When adsorbed CH3CH2I on the ruthenium (0001) surface already bearing 1.9 methylcyclopentadienyl groups per square nanometer (supercell area of 1.59 nm²) is calculated with optB88-vdW//rev-vdW-DF2 (remark: the same calculation in rev-vdW-DF2 missed its lab check on clean surfaces; the clean surface's cell may differ in width), the change in adsorption energy relative to the clean surface (positive = weaker binding) is 0.18 eV.
We ran r²SCAN+rVV10//rev-vdW-DF2 on (CH3)3CNH2/Ir(111) with 1.9 EtCp nm⁻² preadsorbed (supercell area of 1.61 nm²) (remark: the same calculation in rev-vdW-DF2 missed its lab check on clean surfaces; the clean surface's cell may differ in width) and found that its change in adsorption energy relative to the clean surface (positive = weaker binding) is 0.30 eV.
When CH3 on the hfac-covered Rh(111) surface (1.3 hfac nm⁻²) (1.57 nm² cell, hfac: hexafluoroacetylacetonate) is calculated with r²SCAN+rVV10//rev-vdW-DF2 (remark: the same calculation in rev-vdW-DF2 missed its lab check on clean surfaces; the slab's lower magnetic state isn't used; the clean surface's cell may differ in width), the change in adsorption energy relative to the clean surface (positive = weaker binding) is -0.11 eV.